{"formula": "vapor-phase protolysis WOF4 + (CH3)2NNH2 -> WO(CH3N(CH3)NH)F3 + HF", "xc": "ωB97X-D3(BJ)", "entropy of activation at 298 K and 1 bar (singlet pathway, from separated reactants) [J/(mol K)]": -192.1, "ZPE contribution to ΔH‡ relative to the separated reactants on the singlet surface [kJ/mol]": -2.4}
{"formula": "the gas-phase ligand exchange Ti(CH3)Cl3 + SiH3N(CH3)2 → Ti(N(CH3)2)(CH3)Cl2 + SiH3Cl", "xc": "ωB97X-D3(BJ)", "entropy of activation at 298 K and 1 bar (singlet pathway, from separated reactants) [J/(mol K)]": -199.5, "ZPE contribution to ΔH‡ relative to the separated reactants on the singlet surface [kJ/mol]": 7.5}
{"formula": "protonolysis reaction Hf(CH3O)2(NH2)2(g) + NH3(g) → Hf(CH3O)(NH2)3(g) + CH3OH(g)", "xc": "ωB97X-D3(BJ)", "entropy of activation at 298 K and 1 bar (singlet pathway, from separated reactants) [J/(mol K)]": -171.4, "ZPE contribution to ΔH‡ relative to the separated reactants on the singlet surface [kJ/mol]": 0.8}
{"formula": "gas-phase oxidative addition TaHCp2 + H2O → TaH2Cp2(OH)", "xc": "ωB97X-D3(BJ)", "entropy of activation at 298 K and 1 bar (singlet pathway, from separated reactants) [J/(mol K)]": -164.3, "ZPE contribution to ΔH‡ relative to the separated reactants on the singlet surface [kJ/mol]": 1.7}